Compound, Symmetry, Method, Unit cell dimension a [angstrom], b [angstrom], c [angstrom], Mass per unit volume [g/cm^3], Average nearest-neighbor distance [angstrom]
Pb3Se2Te, Immm, GGA-PBE, 4.465, 6.347, 13.41, 7.925, 3.113